GeC (germanium carbide) (R-3m), biaxially strained by -1.5% in the (10-10) plane | OFR2 | volume per atom 12 Å3/atom
Mg2Zn2OTe3 (Cm) | MACE-MPA-0 (machine-learned potential) | volume per atom 26 Å3/atom